Simulation summary

[DFT (r2SCAN)] orthorhombic CaAu2Ge in Pnma, no. 62: average volume of calcium atoms by Bader partitioning = 13.2 Å3, average volume of gold atoms by Bader partitioning = 24.4 Å3, average volume of germanium atoms by Bader partitioning = 18.7 Å3
[DFT (r2SCAN)] orthorhombic Nb12ZnSn3 in Pmmm, no. 47, 119Sn Mössbauer resonance: site-averaged isomer shift δIS (CaSnO3 or SnO2 reference) = 1.41 mm/s
[r2SCAN+U+rVV10] K3PbMn2Cl9 in P-3m1: average volume of potassium atoms by Bader partitioning = 23.5 Å3, average volume of lead atoms by Bader partitioning = 23.4 Å3, average volume of manganese atoms by Bader partitioning = 10.9 Å3, average volume of chlorine atoms by Bader partitioning = 32.7 Å3
[DFT (r2SCAN)] monoclinic Ca6Ag2S in P21/c, no. 14: calculated energy gap = 0.00 eV
[DFT (r2SCAN)] orthorhombic Y4Al3Sn in Pmm2, no. 25 (remark: metallic, and in good metals electrons carry most of the heat): bulk/shear modulus ratio = 1.61, compressional wave velocity = 5.27 km s⁻¹, sound velocity vT (shear mode) = 3.07 km s⁻¹, Debye-averaged speed of sound = 3.41 km s⁻¹, Debye characteristic temperature = 342 K, κL,min = 0.72 W/(m K)
[r2SCAN+rVV10] monoclinic Cs3TlU2Se6 in C2/m, no. 12: average Bader charge of Cs = 0.78 e, average Bader charge of Tl = 0.51 e, average Bader charge of U = 1.98 e, average Bader charge of Se = -1.13 e
[DFT (r2SCAN)] monoclinic Cu2Au8Al in C2/m, no. 12: imaginary part of the interband dielectric function at 0.5 eV = 94, imaginary part of the interband dielectric function at 0.75 eV = 51, imaginary part of the interband dielectric function at 1 eV = 24, imaginary part of the interband dielectric function at 1.25 eV = 13, imaginary part of the interband dielectric function at 1.5 eV = 7.8, imaginary part of the interband dielectric function at 2 eV = 6.1
[r2SCAN+rVV10] monoclinic Rb2Pb3I8 in C2/m, no. 12: average Bader charge of Rb = 0.84 e, average Bader charge of Pb = 1.02 e, average Bader charge of I = -0.59 e
[r2SCAN+rVV10 shifted to the HSE06 gap] orthorhombic Cs2CaI3Br in Immm, no. 71: a-axis refractive index at 589 nm = 1.79, b-axis refractive index at 589 nm = 1.82, index of refraction along c at a wavelength of 589 nm = 1.82
[DFT (r2SCAN)] Ti4Mn3Al in P4/mmm: average Bader charge of Ti = 1.09 e, average Bader charge of Mn = -1.19 e, average Bader charge of Al = -0.78 e
[DFT (r2SCAN)] monoclinic La8Ga2Sb in C2/m, no. 12: optical dielectric constant (real part, 633 nm) = -8.1, imaginary part of the relative permittivity at 633 nm = 24
[hybrid DFT (HSE06)] monoclinic RbCdMnCl5 in C2/c, no. 15: calculated minimum direct energy gap = 4.52 eV
[DFT (r2SCAN)] Au5SnSi in P4/mmm (remark: metallic, and in good metals electrons carry most of the heat): bulk/shear modulus ratio = 7.42, compressional wave velocity = 3.10 km s⁻¹, sound velocity vT (shear mode) = 1.05 km s⁻¹, Debye-averaged speed of sound = 1.19 km s⁻¹, Debye characteristic temperature = 134 K, κL,min = 0.41 W/(m K)
[DFT (r2SCAN)] orthorhombic La3In4 in Immm, no. 71: average volume of lanthanum atoms by Bader partitioning = 27.9 Å3, average volume of indium atoms by Bader partitioning = 34.9 Å3
[DFT (r2SCAN)] rhombohedral Sc4Pt2AgZn in R-3m, no. 166: cell volume per atom = 18.3 Å³ per atom
[DFT (r2SCAN)] tetragonal Pt3Ag in P4/mmm, no. 123: calculated energy gap = 0.00 eV